Simulation summary

## TiVMo2N4 [P2/m]
PBEsol+DMFT results
largest lasting moment of a d shell in the paramagnet: 0.227 μB
largest instantaneous moment of a d shell: 1.736 μB
mass enhancement of the quasiparticles: 1.237